When F vacancy in BaWTeO5F2 (P21/c) (site 4e at 0.42 0.03 0.6, in the growth that favours it most) is calculated with r²SCAN with HSE06 band edges (remark: further charges may be stable), the formation energy (charge +1, Fermi level at VBM) is -1.69 eV and the formation energy (charge 0, Fermi level at VBM) is 1.66 eV.

We ran r²SCAN with HSE06 band edges on V_Y in Y₃GaS₆ (Cmc2₁) (Wyckoff position 8b at (0.18, 0.4, 0.09), most favourable chemical potential limit for the defect) (remark: further charges may be stable) and found that its formation energy (charge +3, Fermi level at VBM) is -0.25 eV, its formation energy (charge +2, Fermi level at VBM) is 0.59 eV, its formation energy (charge +1, Fermi level at VBM) is 0.94 eV, its formation energy (charge 0, Fermi level at VBM) is 2.35 eV, its formation energy (charge -1, Fermi level at VBM) is 3.14 eV and its formation energy (charge -3, Fermi level at VBM) is 6.51 eV.